First-principles data

ordered Mg0.5Zn0.5S0.75Te0.25 (Amm2) by PBE → mean separation ⟨d⟩ between magnesium and its 4 closest neighbors 2.545 Å
ordered Cd0.25Mg0.5Zn0.25O (Amm2) by PBEsol → mean separation ⟨d⟩ between magnesium and its 4 closest neighbors 1.980 Å
ordered Mg0.75Zn0.25Sn0.5Si0.5N2 (C2) by PBE → mean separation ⟨d⟩ between magnesium and its 4 closest neighbors 2.108 Å, mean separation ⟨d⟩ between zinc and its 4 closest neighbors 2.075 Å
ordered Hg0.25Mg0.5Zn0.25S0.5Te0.5 (P1) by PBEsol → mean separation ⟨d⟩ between magnesium and its 4 closest neighbors 2.622 Å